Calculated properties

Task: estimate the PBEsol+SOC result for a (10-10)-oriented surface of trigonal Li3CeSb2 [P-3m1, No. 164] (11.8 Å film).
Answer: maximum spin magnetic moment on a single atom 0.882 Bohr magnetons and maximum absolute local orbital moment 0.811 Bohr magnetons

Q: What does r2SCAN give for the In_Zr defect in monoclinic Rb2ZrCl4Br2 [C2/m, No. 12] (1 in 4)?
A: The maximum spin magnetic moment on a single atom is 0.138 Bohr magnetons.

Task: estimate the PBEsol result for the (100) surface of FeGaAl [I4mm] (12.1 Å film).
Answer: maximum spin magnetic moment on a single atom 2.323 Bohr magnetons

Q: What does r2SCAN give for Re substituting for Ge in pyrite-type GeN2 [Pa-3] (1 in 8) (remark: doubtful)?
A: The maximum spin magnetic moment on a single atom is 1.667 Bohr magnetons.

Q: What does r2SCAN+SOC give for Li2UBr6 [C2/m]?
A: The maximum spin magnetic moment on a single atom is 1.995 Bohr magnetons and the maximum absolute local orbital moment is 1.057 Bohr magnetons.

Task: estimate the PBEsol result for Li2FeAlO4 [Pmn21].
Answer: maximum spin magnetic moment on a single atom 3.887 Bohr magnetons

Q: What does HSE06 give for a (11-20)-oriented surface of rhombohedral KUF6 [R-3, No. 148] (7.7 Å film)?
A: The maximum spin magnetic moment on a single atom is 0.845 Bohr magnetons.

Q: What does LDA give for the N_O defect (next to 1 Cd and 3 Zn) in orthorhombic CdZn5O6 [C222, No. 21] (1 in 12) (remark: doubtful: differences from other cells or methods may come from unequal k-meshes, smearings or other settings)?
A: The maximum spin magnetic moment on a single atom is 0.558 Bohr magnetons.

Q: What does MGGAC give for a (110)-oriented surface of tetragonal PdCrO4 [I41md, No. 109] (4.5 Å film)?
A: The maximum spin magnetic moment on a single atom is 0.000 Bohr magnetons.

Task: estimate the r2SCAN result for a (110)-oriented surface of tetragonal CoNiCuAl3 [P4mm, No. 99] (6.1 Å film) (remark: doubtful).
Answer: maximum spin magnetic moment on a single atom 1.142 Bohr magnetons

Q: What does HSE06 give for the (001) surface of Gd2ZrO5 [Cmcm] (10.9 Å film)?
A: The maximum spin magnetic moment on a single atom is 6.913 Bohr magnetons.

Task: estimate the LDA result for the neutral V_Si defect (site 2 of 5) in trigonal SnSi11 [P31m, No. 157] (36-atom cell).
Answer: maximum spin magnetic moment on a single atom 0.000 Bohr magnetons

Task: estimate the r2SCAN result for rhombohedral RuGaF6 [R-3, No. 148].
Answer: maximum spin magnetic moment on a single atom 0.734 Bohr magnetons

Q: What does PBEsol give for trigonal Ta2VO6 [P-31m, No. 162]?
A: The maximum spin magnetic moment on a single atom is 2.267 Bohr magnetons.

Task: estimate the r2SCAN+rVV10 result for the neutral Ar_i defect in monoclinic molybdenum(V) fluoride (MoF5) [C2/c, No. 15] (36-atom cell) (remark: doubtful).
Answer: maximum spin magnetic moment on a single atom 1.070 Bohr magnetons

Q: What does r2SCAN give for Mo substituting for Al in ScAlO3 perovskite [Pnma] (1 in 8) (remark: doubtful: two programs disagree under PBEsol)?
A: The maximum spin magnetic moment on a single atom is 1.734 Bohr magnetons.

Q: What does r2SCAN give for a (11-20)-oriented surface of trigonal SrRuFeO6 [P312, No. 149] (7.6 Å film)?
A: The maximum spin magnetic moment on a single atom is 2.887 Bohr magnetons.

Task: estimate the PBEsol result for monoclinic Li2Cu2TeO6 [C2/m, No. 12].
Answer: maximum spin magnetic moment on a single atom 0.551 Bohr magnetons

Task: estimate the r2SCAN+D3(BJ) result for the Zn_Mo defect in trigonal zirconium(IV) molybdate (ZrMo2O8) [P-3m1, No. 164] (16.7% Zn) (remark: doubtful).
Answer: maximum spin magnetic moment on a single atom 1.813 Bohr magnetons

Q: What does PBEsol give for MgFeAlO4 [Imma]?
A: The maximum spin magnetic moment on a single atom is 3.914 Bohr magnetons.

Task: estimate the r2SCAN result for a (010)-oriented surface of double perovskite Sr2InReO6 (8.6 Å film).
Answer: maximum spin magnetic moment on a single atom 1.073 Bohr magnetons

Task: estimate the PBEsol result for the P_O defect in orthorhombic Sr2OBr2 [Ibam, No. 72] (1 in 6) (remark: doubtful: differences from other cells or methods may come from unequal k-meshes, smearings or other settings).
Answer: maximum spin magnetic moment on a single atom 0.609 Bohr magnetons

Task: estimate the HSE12s result for a freestanding sheet of monoclinic HfMoSn2Se8 [C2/m, No. 12] (2 layers) (remark: not the ground state).
Answer: maximum spin magnetic moment on a single atom 1.634 Bohr magnetons

Task: estimate the TM result for rhombohedral CaCr2HfO6 [R3, No. 146].
Answer: maximum spin magnetic moment on a single atom 2.670 Bohr magnetons

Task: estimate the HSE06 result for the (001) surface of EuVO4 [I41/a] (5.7 Å film).
Answer: maximum spin magnetic moment on a single atom 5.943 Bohr magnetons

Q: What does N12 give for a (11-20)-oriented surface of trigonal LaRuSbO6 [P312, No. 149] (7.9 Å film)?
A: The maximum spin magnetic moment on a single atom is 1.335 Bohr magnetons.

Task: estimate the r2SCAN+rVV10 result for the Cr_Si defect in orthorhombic copper(II) metasilicate (CuSiO3) [Pmma, No. 51] (1 in 8) (remark: not the ground state; doubtful).
Answer: maximum spin magnetic moment on a single atom 1.667 Bohr magnetons

Q: What does AK13 give for Rb2CaNiF6 [Fm-3m]?
A: The maximum spin magnetic moment on a single atom is 1.771 Bohr magnetons.

Q: What does r2SCAN give for MnGa2O4 [C2/m] (remark: not the ground state)?
A: The maximum spin magnetic moment on a single atom is 4.381 Bohr magnetons.
When MnGa2O4 (cubic, Fd-3m) is measured, the ordered moment is 3.6 μB (for Mn, 4.2 K).

Task: estimate the rMGGAC result for Bi substituting for Sn in 2H-SnS2 [P-3m1] (1 in 9).
Answer: maximum spin magnetic moment on a single atom 0.122 Bohr magnetons

Q: What does PBEsol give for a (100)-oriented surface of β-RbCrCl3 (18.0 Å film) (remark: not the ground state)?
A: The maximum spin magnetic moment on a single atom is 3.481 Bohr magnetons.

Q: What does sX-LDA give for the (110) surface of Fr3FeF6 [Fm-3m] (10.1 Å film)?
A: The maximum spin magnetic moment on a single atom is 4.605 Bohr magnetons.